With DFT-PBEsol, we obtain for W₃Ge (Pm3̄n, No. 223) a heat of formation of 0.1 eV per atom.
Calculations on In₄HgSeS₂ (P2/m, No. 10) with DFT (LDA) (remark: doubtful: it includes the strain energy of another functional's geometry) yield a heat of formation of -0.4 eV per atom.
With DFT-r2SCAN, we obtain for Zr8Co2IrPt (P4212) (2 + 2 superlattice) a heat of formation of -0.5 eV per atom.
With DFT-PBEsol, we obtain for SrPd2Ga (Pmmn) a heat of formation of -0.7 eV per atom.
With DFT-PBEsol, we obtain for CdHgSeS (R3m, No. 160) (superlattice, 1/1 stacking) a heat of formation of -0.3 eV per atom.
Calculations on Mg₂RuCu (P4/mmm, No. 123) with RPA@r2SCAN yield a heat of formation of 0.0 eV per atom.
With DFT-PBEsol, we obtain for ReAlSi (P4/nmm, No. 129) a heat of formation of -0.5 eV per atom.
With DFT (LDA), we obtain for InGaSe₃ (R3m, No. 160) (remark: doubtful: it includes the strain energy of another functional's geometry) a heat of formation of -0.5 eV per atom.
With DFT-r2SCAN, we obtain for KGdSeS (P2/m, No. 10) (remark: doubtful: it includes the strain energy of another functional's geometry) a heat of formation of -2.1 eV per atom.
Calculations on Zn4S2SeTe (P-4m2) with MS0 yield a heat of formation of -0.7 eV per atom.
Calculations on TiNbBi (P4/nmm, No. 129) with DFT-r2SCAN yield a heat of formation of 0.0 eV per atom.
With DFT-r2SCAN, we obtain for ZrCu2Ag3 (Imm2) a heat of formation of 0.0 eV per atom.
With MS-PBEl, we obtain for AgSbTe (Pnma, No. 62) (remark: doubtful: it includes the strain energy of another functional's geometry) a heat of formation of 0.0 eV per atom.
With DFT-PBEsol, we obtain for Fe₆AlCd (Pm3̄, No. 200) (superlattice, 1/1 stacking) a heat of formation of 0.1 eV per atom.
With r2SCAN+D4, we obtain for ordered Cd₀.₇₅Mg₀.₂₅S (R3m, No. 160) (remark: doubtful: it includes the strain energy of another functional's geometry) a heat of formation of -1.0 eV per atom.
With PET-OMAD-S (machine-learned potential), we obtain for AgIn₃SbAsSe₂ (Pm, No. 6) (superlattice, 2/2 stacking) a heat of formation of -0.2 eV per atom.
Calculations on SrYLuH₈ (Pmmm, No. 47) (superlattice, 1/1 stacking) with SOGGA yield a heat of formation of -0.4 eV per atom.
With MACE-MPA-0 (machine-learned potential), we obtain for BaAg₂SbAs (P4/mmm, No. 123) (superlattice, 2/2 stacking) a heat of formation of -0.5 eV per atom.
With SevenNet-l3i5 (machine-learned potential), we obtain for NbRu (P4/mmm, No. 123) a heat of formation of -0.2 eV per atom.
Calculations on 3R-NbS₂ with rVV10 yield a heat of formation of -1.2 eV per atom. When NbS2 (phase not stated) is measured, the formation enthalpy is -356 kJ/mol (298.15 K).
With DFT-r2SCAN, we obtain for LaYIr₂AlGa₂ (Cm, No. 8) (superlattice, 1/1 stacking) a heat of formation of -0.8 eV per atom.
Calculations on NbVRu₄Zn₂ (P4/mmm, No. 123) (superlattice, 2/2 stacking) with DFT-PBEsol yield a heat of formation of -0.2 eV per atom.
Calculations on Fe2Pd3Au (Cmmm) with DFT-PBEsol yield a heat of formation of 0.0 eV per atom.
With MACE-MPA-0 (machine-learned potential), we obtain for Sc₄Ag₂MgCu (C2/m, No. 12) (superlattice, 2/2 stacking) a heat of formation of -0.2 eV per atom.